DFT results

Boltzmann equation in PET-MAD, on a structure that the potential relaxed and DFT didn't run on Zr2V2C3 in C2/m, temperature: 300 finished: phonon ⟨Γ/ω⟩ at 300 K (MLIP, BTE) = 0.43 %, off-diagonal share of the lattice thermal conductivity at 300 K in an MLIP-based BTE calculation = 0.26 %, 4-phonon scattering normalised by total scattering for heat-transporting modes at 300 K (phonon Boltzmann equation, MLFF) = 4.1 %, Λ_50 at 300 K (phonon BTE, MLIP) = 66.8 nm